Q: What does MS-B86bl give for Hf$_2$VSe$_4$Te$_2$ in Cm, no. 8?
A: The density of states within about 0.2 eV of the Fermi energy is 0.260 states/eV per atom, the spin polarization around the Fermi energy is 48.33 % and the largest local spin magnetic moment μ$_{spin}$ is 1.674 μB.

Task: estimate the DFT-PBEsol result for CrNi6Sb in P4/mmm (+0.8% uniaxial strain along [110]).
Answer: density of states within about 0.2 eV of the Fermi energy 1.021 states/eV per atom, spin polarization around the Fermi energy 52.20 %, largest local spin magnetic moment μ$_{spin}$ 1.961 μB, E$_{strain}$ 0.564 meV atom⁻¹ and uniaxial tensile stress (negative in compression) 1.836 GPa

Task: estimate the DFT-r2SCAN result for Pb$_3$SeTe$_2$ in C2/c, no. 15.
Answer: atomic volume 33 Å^3/atom

Q: What does TASK give for HgSnS in P3m1, no. 156?
A: The effective mass of electrons is 0.26 mₑ.